SevenNet-l3i5 (machine-learned potential) run on MnFeCoNi (Pmmm) (remark: doubtful: it relaxed to a cell whose proportions differ from the given one's by over 8%) finished: energy of formation = -0.03 eV/atom
DFT-PBE run on LuScSi2O7 (C2) finished: lowest optical phonon at the zone centre (negative if imaginary) = 113.4 cm⁻¹
PBE+D3(BJ) run on AlB3N4 (Pmm2) finished: volume = 9.8 Å³/atom
DFT-PBEsol run on lithium orthoantimonate (Li3SbO4) (I4/mmm) finished: lowest optical phonon at the zone centre (negative if imaginary) = -126.8 cm⁻¹
SCAN run on TiPt4Te6Se4 (P3m1) finished: density of states within about 0.4 eV of the Fermi level = 0.325 states/eV per atom
MACE-MPA-0 (machine-learned potential) run on fluorite-type nickel disilicide finished: bulk modulus = 164 GPa
DFT-PBE run on Ge5Sn (I-4m2) finished: volume = 26.1 Å³/atom
DFT-r2SCAN run on NaCl-type scandium monophosphide (remark: without LO-TO splitting) finished: top optical phonon = 305 cm-1
PBE+U run on Mg3Sc (Pm-3m) finished: bulk modulus = 43 GPa
DFT-PBEsol run on WFe2Al (Fm-3m) (remark: not the ground state) finished: energy of formation = -0.25 eV/atom
DFT-PBEsol run on Pb2TiNbO6 (P4/mmm), -3% uniaxial strain along [110] (remark: doubtful) finished: energy relative to the unstrained cell = 6.174 meV/atom
DFT-PBEsol run on VMo2N3 (P-6m2) finished: density of states within about 0.4 eV of the Fermi level = 0.489 states/eV per atom